{"compound": "unsupported (100) nanosheet comprising 8 cationic layers of t-HfO2 (P42/nmc)", "system": "Miller indices referred to a 3.6 × 3.6 × 5.2 Å cell, 3 NH3 adsorbed per 37 Å² surface cell on each side", "method": "r2SCAN+rVV10", "remark": "not checked against measurements; some molecules are loosely bound and turn easily; sensitive to the arrangement of H", "average cation–NH2 bond length for NH2 coordinated to 1 cation on the higher-vacuum-level face [angstrom]": 2.14, "⟨q_Bader⟩ for NH2 coordinated by 1 cation on the higher-E_vac surface [e]": -0.65, "mean Bader charge of NH3 bound to no cations (at the face with the higher vacuum level) [e]": -0.01, "average cation–NH3 bond length for NH3 coordinated to 1 cation on the higher-vacuum-level face [angstrom]": 2.31, "⟨q_Bader⟩ for NH3 coordinated by 1 cation on the higher-E_vac surface [e]": 0.05, "mean cation–O bond length for 3-coordinate O on the higher-vacuum-level side [angstrom]": 2.11}
{"compound": "isolated slab with 8 metal-atom layers built from bulk ferroelectric Pca21 ZrO2 in the (011) orientation", "system": "c-axis polarization, 1 NH3 added to each side of the slab, in-plane cell area 38 Å²", "method": "r2SCAN+rVV10", "remark": "not checked against measurements; it may have no barrier to the lower form; only metastable", "average M–NH2 bond length for NH2 attached to 1 metal center at the P− surface [angstrom]": 2.05, "average Bader charge of NH2 coordinated to 1 cation on the negatively polarized surface [e]": -0.58, "mean bond distance from O to its 2 nearest-neighbor cations at the surface the polarization points away from [angstrom]": 2.03, "mean QTAIM charge of O coordinated by 2 cations at the negative-polarization surface [e]": -1.27, "mean bond distance from O to its 3 nearest-neighbor cations at the surface the polarization points away from [angstrom]": 2.11, "mean QTAIM charge of O coordinated by 3 cations at the negative-polarization surface [e]": -1.31}